## Nb2W5 [C2/m], -1% uniaxial strain along [100]
MACE-MPA-0 (machine-learned potential) results
energy relative to the unstrained cell: 1.493 meV/atom
uniaxial stress, positive in tension: -2.906 GPa

## ordered Hf0.25Zr0.5Ti0.25O2 [P-42m], -0.75% [001] uniaxial strain
PBEsol results
energy relative to the unstrained cell: 0.692 meV/atom
uniaxial stress, positive in tension: -2.517 GPa

## cubic TiSrO3, +2.4% axial strain along [111] at fixed cross-section
LDA results
energy relative to the unstrained cell: 6.717 meV/atom
uniaxial stress, positive in tension: 8.074 GPa

## Ti5C2N3 [R-3m], biaxial ε∥ = -1%, (0001) plane
GFN1-xTB (tight binding) results
energy relative to the unstrained cell: 2.247 meV/atom
mean in-plane stress, positive in tension: -4.574 GPa

## Al2ScYN4 [P2/m], biaxial ε∥ = -1%, (001) plane
LDA results
energy relative to the unstrained cell: 3.620 meV/atom
mean in-plane stress, positive in tension: -5.515 GPa

## ordered Sn0.2Ge0.8S0.2Te0.8 [R3m], +1% [11-20] uniaxial strain
rev-vdW-DF2 results
energy relative to the unstrained cell: 0.510 meV/atom
uniaxial stress, positive in tension: 0.630 GPa

## tetragonal perovskite SnSrO3, biaxial ε∥ = +3%, (100) plane
r²SCAN results
remark: doubtful: two programs disagree under PBEsol
energy relative to the unstrained cell: 21.13 meV/atom

## AlCuPBr, sheet, both in-plane lattice constants changed by +1%
MACE-MPA-0 (machine-learned potential) results
energy relative to the unstrained cell: 0.701 meV/atom
mean in-plane stress, positive in tension: 0.348 N/m

## B2 AlNi, +2.4% [001] uniaxial strain
MACE-MPA-0 (machine-learned potential) results
energy relative to the unstrained cell: 1.673 meV/atom
uniaxial stress, positive in tension: 1.728 GPa

## ordered NaMg0.5Zn0.5As [P-4m2], biaxial ε∥ = +2%, (001) plane
PBEsol results
energy relative to the unstrained cell: 3.700 meV/atom
mean in-plane stress, positive in tension: 1.575 GPa

## AuCuSn2 [P3m1], +1% uniaxial strain along [0001]
PBEsol results
remark: doubtful
energy relative to the unstrained cell: 0.920 meV/atom
uniaxial stress, positive in tension: 1.446 GPa

## ferruccite (NaBF4), biaxial ε∥ = +0.5%, (100) plane
RPBE results
energy relative to the unstrained cell: 0.118 meV/atom
mean in-plane stress, positive in tension: 0.250 GPa